First-principles data

SrIn<sub>2</sub>I<sub>4</sub> (No. 12) by rVV10 -> volume 42 Å³/atom
MoNi2Cu (P4/mmm) by GGA-PBEsol -> lowest optical phonon at the zone centre (negative if imaginary) 147.4 cm⁻¹, resistivity from phonons at 300 K (in the basal plane) 9.954 μΩ cm, resistivity from phonons at 300 K (along c) 9.063 μΩ cm, electron-phonon coupling constant λ 0.303, electrons' mean free path at 300 K 10.79 nm
Cs<sub>2</sub>KRbCa<sub>4</sub>Sb<sub>4</sub> (No. 107), uniaxially strained by -1.5% along [100] by GGA-PBEsol -> energy relative to the unstrained cell 0.904 meV/atom, uniaxial stress, positive in tension -0.482 GPa
Li<sub>2</sub>CdSnTe<sub>2</sub>Se<sub>2</sub> (No. 42) by r²SCAN -> formation energy -0.8 eV/atom